{"formula": "Na4PNF2", "sg": "P3m1", "case": "at 9 GPa", "xc": "DFT (PBE)", "change in volume [%]": -19.08}
{"formula": "Ti2Mo2CN", "sg": "I-4m2", "case": "at 3 GPa", "xc": "DFT (r2SCAN)", "change in volume [%]": -1.601}
{"formula": "MoSi7C8", "sg": "R3m", "case": "at 2 GPa", "xc": "DFT (PBE)", "change in volume [%]": -0.920}
{"formula": "MgSnPbBr6", "sg": "P312", "case": "at 4 GPa", "xc": "DFT (PBEsol)", "change in volume [%]": -9.335}
{"formula": "Hf3Zr2N5", "sg": "R-3m", "case": "at 12 GPa", "xc": "DFT (r2SCAN)", "change in volume [%]": -3.926}
{"formula": "MnFeCo3Ni3", "sg": "P-4m2", "case": "at 6 GPa", "xc": "DFT (PBEsol)", "change in volume [%]": -2.869}
{"formula": "La2ScAlO6", "sg": "P4/mmm", "case": "at 1.5 GPa", "xc": "DFT (LDA)", "change in volume [%]": -0.732}
{"formula": "SnGePb4", "sg": "P3m1", "case": "at 1.5 GPa", "xc": "DFT (r2SCAN)", "change in volume [%]": -3.913}
{"formula": "SnSi4C5", "sg": "R3m", "case": "at 3 GPa", "xc": "DFT (PBE)", "change in volume [%]": -1.535}
{"formula": "Au2AgIn2", "sg": "P3m1", "case": "at 4 GPa", "xc": "PBE+D3(BJ)", "change in volume [%]": -4.846}
{"formula": "TiTa2Nb2Ru5", "sg": "P4/mmm", "case": "at 7.5 GPa", "xc": "DFT (r2SCAN)", "change in volume [%]": -2.872}
{"formula": "BaCaTi2O6", "sg": "P4/mmm", "case": "at 8 GPa", "xc": "DFT (r2SCAN)", "change in volume [%]": -3.880}
{"formula": "Ba2HgB2O6", "sg": "R-3m", "case": "at 5 GPa", "xc": "DFT (PBE)", "change in volume [%]": -5.984}
{"formula": "AlSbO4", "sg": "P3121", "case": "at 3 GPa", "xc": "DFT (PBE)", "change in volume [%]": -11.14}
{"formula": "WVAs2Cl2", "sg": "P-6m2", "case": "at 4 GPa", "xc": "PBE+D3(BJ)", "change in volume [%]": -5.370}
{"formula": "PbSn", "sg": "I-4m2", "case": "at 2 GPa", "xc": "DFT (PBE)", "change in volume [%]": -4.278}
{"formula": "GaAl3B2N6", "sg": "P3m1", "case": "at 8 GPa", "xc": "DFT (PBEsol)", "change in volume [%]": -3.311}
{"formula": "MgIn2GeO6", "sg": "P-6m2", "case": "at 8 GPa", "xc": "DFT (LDA)", "change in volume [%]": -4.151}
{"formula": "NaBr2F", "sg": "P4/mmm", "case": "at 1.5 GPa", "xc": "DFT (LDA)", "change in volume [%]": -4.439}
{"formula": "FeAlO3", "sg": "R32", "case": "at 2 GPa", "xc": "DFT (PBEsol)", "change in volume [%]": -0.934}
{"formula": "Pb5STe4", "sg": "I4/mmm", "case": "at 1 GPa", "xc": "DFT (PBEsol)", "change in volume [%]": -2.058}
{"formula": "BAl2N3", "sg": "P3m1", "case": "at 9 GPa", "xc": "DFT (PBEsol)", "change in volume [%]": -3.588}
{"formula": "Ga4Cl7", "sg": "R-3m", "case": "at 4 GPa", "xc": "DFT (r2SCAN)", "change in volume [%]": -15.43}
{"formula": "AgBiO2", "sg": "P4mm", "case": "at 6 GPa", "xc": "DFT (PBEsol)", "change in volume [%]": -7.804}